{"compound": "Cu₂MnGeSe₄", "space_group": "Pmn2₁, orthorhombic", "method": "r2SCAN", "largest atomic moment [μB]": 4.25, "magnetisation [T]": 0.00, "lead of parallel spins over the best other order [meV per magnetic atom]": -8}
{"compound": "VMoCo₂", "space_group": "Fm3̄m, cubic", "method": "PBE", "largest atomic moment [μB]": 1.45, "magnetisation [T]": 0.99, "size of the spin polarisation at Fermi level [%]": 55, "lead of parallel spins over the best other order [meV per magnetic atom]": 14}
{"compound": "Cs₂MnO₃", "space_group": "Cmcm, orthorhombic", "method": "r²SCAN+U", "largest atomic moment [μB]": 2.43, "magnetisation [T]": 0.00, "lead of parallel spins over the best other order [meV per magnetic atom]": -13}
{"compound": "NpCoGa7", "space_group": "P4mm", "method": "r2SCAN", "largest atomic moment [μB]": 3.43, "magnetisation [T]": 0.00, "size of the spin polarisation at Fermi level [%]": 0.0, "lead of parallel spins over the best other order [meV per magnetic atom]": -38}